Simulation summary

near-interfacial H_i defect in an a-Al₂O₃/a-In₃GaZn₂O₈ stack, 0.2 Å from interface 2 in a-Al₂O₃, bonded to 1 O for q = +1 and to 1 Ga for q = -1 / HSE06 hybrid DFT (remark: one site in one model; one charge is only metastable; the H stays a proton, with its electrons on the stack's own atoms; its depth differs with its charge; this method missed its lab check) / +1/0 CTL referenced to the VBM of amorphous In₃GaZn₂O₈: 4.71 eV / thermodynamic transition level (+1/0), energy below the conduction band minimum of amorphous In₃GaZn₂O₈: -2.44 eV / +1/0 CTL referenced to the VBM of amorphous Al₂O₃: 5.21 eV / thermodynamic transition level (+1/0), energy below the conduction band minimum of amorphous Al₂O₃: 0.23 eV
near-interfacial O_i defect in an a-HfO₂/a-In₃GaZn₂O₈ stack, 1.0 Å into the amorphous HfO2 from interface 1, bonded to 1 In + 2 O at charge +2, bonded to 1 Hf + 1 In + 1 Zn at charge -2 / HISS (remark: one site in one model; the same calculation in HSE06 missed its lab check) / +1/0 CTL referenced to the VBM of amorphous In₃GaZn₂O₈: 1.57 eV / 0/-2 CTL referenced to the VBM of amorphous In₃GaZn₂O₈: 2.11 eV